DFT results

vdW-DF-C09 predicts that SnMoSe4 [P3m1, trigonal] has a formation energy of -0.31 eV/atom.
PBEsol gives In2PAs [R3m, rhombohedral] a volume of 27.3 Å³/atom.